First-principles data

K2Au2SnS4 (space group #2), barium substituting for gold, 2i position, fractional coordinates 0.47, 0.28, 0.18 by DD-RSH-CAM -> transition level above valence band (+1/-1) 2.74 eV, transition level below conduction band (+1/-1) 0.73 eV
Bi2O2S (space group #139), vacant sulfur site by r2SCAN with HSE06 band edges (remark: further charges may be stable; By its imaginary polar vibration the perfect crystal would distort at 0 K, and these numbers are for the undistorted form) -> transition level above valence band (+2/+1) 1.55 eV, transition level below conduction band (+2/+1) 0.00 eV, transition level above valence band (+1/0) 1.55 eV, transition level below conduction band (+1/0) 0.00 eV
InGaZnO4 (space group P2/m), Sn on In's site next to Zn on Ga's site, an ordered alloy by HSE06 hybrid DFT -> transition level above valence band (+1/0) 0.35 eV, transition level below conduction band (+1/0) 2.63 eV
Cu2P7 (space group #12), silicon substituting for phosphorus, 8j, frac. coords. 0.02 0.25 0.58 by r2SCAN with HSE06 band edges -> transition level above valence band (0/-1) 0.04 eV, transition level below conduction band (0/-1) 1.24 eV
Ba7Zr(BO3)6 (space group #148), zirconium antisite on the barium site, on the 3a site, fractional coordinates 0, 0, 0 by DD-RSH-CAM (remark: further charges may be stable) -> transition level above valence band (+2/+1) 6.21 eV, transition level below conduction band (+2/+1) 1.62 eV, transition level above valence band (+1/0) 7.12 eV, transition level below conduction band (+1/0) 0.71 eV
Ba3P6O6N8 (space group #147), nitrogen antisite on the oxygen site by r2SCAN with HSE06 band edges -> transition level above valence band (+1/0) 0.33 eV, transition level below conduction band (+1/0) 5.69 eV, transition level above valence band (0/-1) 1.41 eV, transition level below conduction band (0/-1) 4.61 eV
tetragonal YNbO4 (space group #88), interstitial hydrogen atom by HSE06 hybrid DFT (remark: further charges may be stable) -> transition level above valence band (+1/-1) 4.13 eV, transition level below conduction band (+1/-1) 1.32 eV
GaN, pair made of beryllium substituting for gallium and a vacant gallium site by HSE06 hybrid DFT (remark: Be_Ga–v_Ga(0) can rearrange into a lower defect; Be_Ga–v_Ga can rearrange into a lower defect) -> transition level above valence band (0/-1) 1.06 eV, transition level below conduction band (0/-1) 2.14 eV
ScWN3 (space group R3c), Mn on Sc's site by r2SCAN with HSE06 band edges -> transition level above valence band (+1/-1) 1.66 eV, transition level below conduction band (+1/-1) 0.78 eV
ZnIn2Se2S2 (space group P1), N on S's site, site 1a at 0.35 0.37 0.25 by r2SCAN+rVV10 with HSE06 band edges -> transition level above valence band (0/-1) 1.04 eV, transition level below conduction band (0/-1) 1.14 eV
SbO(AsO4) (space group #19), silicon substituting for antimony by r2SCAN with HSE06 band edges -> transition level above valence band (+1/0) 0.96 eV, transition level below conduction band (+1/0) 3.01 eV, transition level above valence band (0/-1) 1.79 eV, transition level below conduction band (0/-1) 2.17 eV
Si2N2O (space group Cmc21), O on N's site next to a vacancy of Si by r2SCAN meta-GGA (remark: O_N–v_Si can rearrange into a lower defect) -> transition level above valence band (+1/0) 0.57 eV, transition level above valence band (0/-1) 1.35 eV, transition level above valence band (-1/-2) 2.10 eV
BeGeN2 (space group #122), vacant nitrogen site by r2SCAN with HSE06 band edges -> transition level above valence band (+1/0) 3.13 eV, transition level below conduction band (+1/0) 1.33 eV, transition level above valence band (0/-1) 3.83 eV, transition level below conduction band (0/-1) 0.63 eV
MgCd3Te4 (space group #121), vacant cadmium site, 4d site at (0, 0.5, 0.25) by r2SCAN+rVV10 with HSE06 band edges (remark: further charges may be stable) -> transition level above valence band (+2/0) 0.22 eV, transition level below conduction band (+2/0) 1.79 eV, transition level above valence band (-1/-2) 0.93 eV, transition level below conduction band (-1/-2) 1.08 eV
inverse spinel Mg2SnO4 (space group Imma), Al on Mg's site, site 4c at 0.25 0.25 0.25 by r2SCAN with HSE06 band edges -> transition level above valence band (+1/0) 4.41 eV, transition level below conduction band (+1/0) 0.07 eV
La4Bi2S9 (space group #62), nitrogen substituting for sulfur, direct coordinates 0.44 0.25 0.21, Wyckoff symbol 4c by r2SCAN+rVV10 with HSE06 band edges -> transition level above valence band (+1/-1) 0.58 eV, transition level below conduction band (+1/-1) 1.12 eV
Ag2GeTe2S (space group #36), nickel substituting for germanium by r2SCAN+rVV10 with HSE06 band edges (remark: further charges may be stable) -> transition level above valence band (0/-1) 0.07 eV, transition level below conduction band (0/-1) 0.62 eV, transition level above valence band (-1/-2) 0.49 eV, transition level below conduction band (-1/-2) 0.20 eV
CuBSeS (space group #9), selenium antisite on the boron site by HSE06 hybrid DFT -> transition level above valence band (+1/0) 0.37 eV, transition level below conduction band (+1/0) 2.00 eV, transition level above valence band (0/-1) 0.83 eV, transition level below conduction band (0/-1) 1.54 eV, transition level above valence band (-1/-2) 1.96 eV, transition level below conduction band (-1/-2) 0.41 eV
1T-PtS2, interstitial lithium atom by DD-RSH-CAM -> transition level above valence band (+1/0) 1.05 eV, transition level below conduction band (+1/0) 0.02 eV
Mo2SeS3 (space group #156), vacant sulfur site, Wyckoff position 1b at (1/3, 2/3, 0.88) by HSE06 hybrid DFT -> transition level above valence band (0/-1) 0.75 eV, transition level below conduction band (0/-1) 0.42 eV
perovskite LaTmO3, thulium antisite on the lanthanum site by r2SCAN with HSE06 band edges (remark: further charges may be stable; 4f levels left out) -> transition level above valence band (+1/0) 0.79 eV, transition level below conduction band (+1/0) 5.66 eV, transition level above valence band (0/-2) 5.56 eV, transition level below conduction band (0/-2) 0.89 eV
Cu4Zr7S16 (space group #160), niobium substituting for zirconium, Wyck. 9b, frac. coords. 0.16 0.84 0.39 by r2SCAN with HSE06 band edges -> transition level above valence band (+1/0) 0.95 eV, transition level below conduction band (+1/0) 0.14 eV
geikielite (MgTiO3), aluminum substituting for titanium by HSE06 hybrid DFT -> transition level above valence band (0/-1) 1.05 eV, transition level below conduction band (0/-1) 4.26 eV
ZnSc2O4 (space group Fd-3m), O vacancy by HSE06 hybrid DFT (remark: further charges may be stable) -> transition level above valence band (+2/+1) 3.18 eV, transition level below conduction band (+2/+1) 1.70 eV, transition level above valence band (+1/0) 3.28 eV, transition level below conduction band (+1/0) 1.60 eV